C (space group Fd-3m), O on C's site, charge -1, 1 unpaired electron
functional: r2SCAN meta-GGA
remark: rough, as its spin state depends on the k-points
off-center displacement of O: 0.40 Å

reaction TaI* + H* → Ta* + HI* on N-terminated ε-TaN(10-11)
functional: rev-vdW-DF2
remark: this method puts whole depositions too far uphill
reaction energy with each species adsorbed separately: 2.77 eV

GaAs (gallium arsenide) (space group F-43m, no. 216), ordered alloy formed by replacing 1 out of every 4 As atoms with Sb, neutral Ga4As3Sb cell of symmetry P-43m, in tension along [111], other stresses relaxed
functional: RPBE
true tensile stress at 13.5% strain: 8.49 GPa
true tensile stress at 15% strain: 8.38 GPa
true tensile stress at 17.5% strain: 7.19 GPa

the reaction SiH2Br* → SiH2* + Br* on Mo/Si-terminated tetragonal MoSi2(110)
functional: r²SCAN+rVV10//rev-vdW-DF2
remark: not checked against measurements
reaction energy with each species adsorbed separately: -0.63 eV

Lu-substituted polar orthorhombic HfO2 with Lu on 6.25% of cation sites and 1.56% of the O sites vacant to compensate it, stress-free, one quasi-random Hf30Lu2O63 cell, single domain, axis 1 the long one and 3 along the polarization as counted from fluorite
functional: r2SCAN meta-GGA
remark: not checked against measurements
33 component of the piezoelectric stress tensor e: -1.15 C/m²
31 component of the piezoelectric stress tensor e: -1.58 C/m²
32 component of the piezoelectric stress tensor e: -1.34 C/m²
15 component of the piezoelectric stress tensor e: -0.24 C/m²
24 component of the piezoelectric stress tensor e: 0.60 C/m²

unsupported 4-cation-layer slab model of the rutile (P42/mnm) GeO2 (110) surface, bare
functional: one-shot HSE06 on r²SCAN+rVV10 orbitals and geometries
remark: not checked against measurements; the k-mesh can miss a band edge
E_ea relative to the bulk conduction-band edge (mean of both sides): 5.76 eV

bare (111)-oriented rhodium surface, Si atom (bonded to 4 C) of intact adsorbed SiMe4, coverage 1.01 per nm²
functional: r²SCAN ΔSCF on r²SCAN+rVV10 geometries
remark: its lab check passed, but had no case like this; the hole is probably overscreened in this small cell
Si 2p3/2 core-level binding energy relative to E_F (calibrated against one experimental peak): 99.92 eV

an isolated pair of neutral Rb and Y atoms, lowest electronic state found, relative to the separate atoms
functional: scalar-relativistic ωB97M-V
remark: not checked against measurements
interaction energy at a separation of 2.2 Å: 3.386 eV
interaction energy at a separation of 2.4 Å: 1.796 eV
interaction energy at a separation of 2.6 Å: 0.976 eV
interaction energy at a separation of 2.8 Å: 0.530 eV
interaction energy at a separation of 3 Å: 0.283 eV
interaction energy at a separation of 3.25 Å: 0.141 eV